With transition-state theory on HSE06-D3(BJ)//r2SCAN+rVV10 with a ωB97M-V cluster correction, we obtain for the etch step (*O)3SiF + HF(g) + HF(g) → (*O)2SiF2 + *OH + HF(g) (HF breaking the Si-O back bond, with a second HF as the proton's relay) on α-quartz SiO$_2$(10$\bar{1}$0) at 7.6 vicinal silanol groups/nm² (1.31 nm² cell) (remark: r2SCAN+rVV10 missed its lab check on barriers; a lower path may exist; the reference surface relaxed to a lower form) a log10 k (k in s⁻¹, reaction from the adsorbed state, 25 °C) of -27.4, a log10 k (k in s⁻¹, reaction from the adsorbed state, 250 °C) of -10.7 and a log10 k (k in s⁻¹, reaction from the adsorbed state, 600 °C) of -1.8.